First-principles data

We ran PBEsol on LaSb2FeO6 in R3 (at 5 GPa) and found that its change in cell volume is -8.540 %.
We ran PBEsol on Na2CuCl3 in P-3m1 (at 12 GPa) and found that its change in cell volume is -17.80 %.
We ran r²SCAN on TiSiO4 in P-3m1 (at 2 GPa) and found that its change in cell volume is -1.646 %.
We ran PBE on LaLuAl2O6 in P4/mmm (at 2 GPa) and found that its change in cell volume is -0.978 %.
When Cs2AuTlI6 in P4/mmm (at 4 GPa) is calculated with r²SCAN, the change in cell volume is -13.71 %.
We ran rev-vdW-DF2 on WMoSeTe3 in P3m1 (at 3 GPa) and found that its change in cell volume is -5.799 %.
We ran rev-vdW-DF2 on Ge2BiGaS5 in P3m1 (at 6 GPa) and found that its change in cell volume is -9.391 %.
When InGeSbTe4 in I-4m2 (at 6 GPa) is calculated with PBEsol, the change in cell volume is -9.832 %.